(010)-oriented Hf₃BSe₃ surface (P2₁/m, monoclinic), film 5.3 angstroms in thickness by HSE06 => work function φ 4.2 eV
ZrTaRu, slab cut parallel to the (110) plane, approximately 11 Å thick by LDA => work function φ 3.8 eV
(001)-oriented ScTi₅Co₆ surface (Immm, orthorhombic), film 12.6 angstroms in thickness by r2SCAN (remark: doubtful) => work function φ 4.3 eV
(100)-oriented CaCu₂As₂ surface (P4/nmm, tetragonal), film 4.1 angstroms in thickness by WC => work function φ 4.1 eV